Computed values

At the CCSD(T)//ωB97X-D3(BJ) level, the Br-loss channel forming ReBr4⁻ in DEA to gaseous ReBr5 (remark: not checked against measurements; a large triples correction) shows a thermochemical reaction threshold ΔE(0 K) of -1.61 eV.

At the B2GP-PLYP-D3(BJ)//ωB97X-D3(BJ) level, the gas-phase dissociative ionization e⁻ + Ti(SiH3)(NMe2)3 → Ti(SiH3)(NMe2)2⁺ (rearranged) + NMe2 + 2 e⁻ (remark: not checked against measurements; a ground state's spin is unsure) shows a thermochemical reaction threshold ΔE(0 K) of 9.96 eV.

According to ωB97M-V//ωB97X-D3(BJ), the gas-phase ion-pair formation e⁻ + NiH(dmamp) → Ni(dmamp)⁺ + H⁻ + e⁻ (dmamp: 1-dimethylamino-2-methyl-2-propoxo) (remark: not checked against measurements) has a thermochemical reaction threshold ΔE(0 K) of 8.43 eV.

According to B2GP-PLYP-D3(BJ)//ωB97X-D3(BJ), the gas-phase dissociative ionization e⁻ + Si(NH2)(NMe2) → Si(NH2) + NMe2⁺ (rearranged) + 2 e⁻ (remark: not checked against measurements) has a thermochemical reaction threshold ΔE(0 K) of 9.47 eV.

According to ωB97M-V//ωB97X-D3(BJ), the gas-phase dissociative ionization e⁻ + Y(NH2)(OEt)2 → Y(OEt)2 + NH2⁺ + 2 e⁻ (remark: not checked against measurements) has a thermochemical reaction threshold ΔE(0 K) of 15.21 eV.

At the r²SCAN-D4//ωB97X-D3(BJ) level, the gas-phase dissociative ionization e⁻ + ScCp2H → ScCpH + Cp⁺ + 2 e⁻ (remark: not checked against measurements) shows a thermochemical reaction threshold ΔE(0 K) of 12.58 eV.

At the B2GP-PLYP-D3(BJ)//ωB97X-D3(BJ) level, the gas-phase dissociative ionization e⁻ + Fe(iPr-amd)2 → Fe(iPr-amd) + iPr-amd⁺ (rearranged) + 2 e⁻ (iPr-amd: N,N'-diisopropylacetamidinato) (remark: not checked against measurements; a ground state's spin is unsure) shows a thermochemical reaction threshold ΔE(0 K) of 9.82 eV.

According to ωB97M-V//ωB97X-D3(BJ), the gas-phase dissociative ionization e⁻ + CrCp(CO)(NO) → Cr(CO)(NO) + Cp⁺ + 2 e⁻ (remark: not checked against measurements; spin-contaminated) has a thermochemical reaction threshold ΔE(0 K) of 11.94 eV.

At the B2GP-PLYP-D3(BJ)//ωB97X-D3(BJ) level, the gas-phase dissociative ionization e⁻ + MgCl(NEtMe) → Mg(NEtMe) + Cl⁺ + 2 e⁻ (remark: not checked against measurements) shows a thermochemical reaction threshold ΔE(0 K) of 17.70 eV.

According to CCSD(T)//ωB97X-D3(BJ), the gas-phase ion-pair formation e⁻ + MnMe(CO)3 → MnMe(CO)2⁻ + CO⁺ + e⁻ (remark: not checked against measurements; some of this molecule's thresholds have a large triples correction; a ground state's spin is unsure) has a thermochemical reaction threshold ΔE(0 K) of 13.91 eV.

At the B2GP-PLYP-D3(BJ)//ωB97X-D3(BJ) level, the gas-phase ion-pair formation e⁻ + La(NH2)(OEt)2 → La(OEt)2⁺ + NH2⁻ + e⁻ (remark: not checked against measurements) shows a thermochemical reaction threshold ΔE(0 K) of 7.90 eV.

At the B2GP-PLYP-D3(BJ)//ωB97X-D3(BJ) level, the gas-phase dissociative electron attachment e⁻ + Ru(NH2)(hfac)(CO)2 → Ru(NH2)(hfac)(CO)⁻ + CO (hfac: hexafluoroacetylacetonato) (remark: not checked against measurements) shows a thermochemical reaction threshold ΔE(0 K) of -0.82 eV.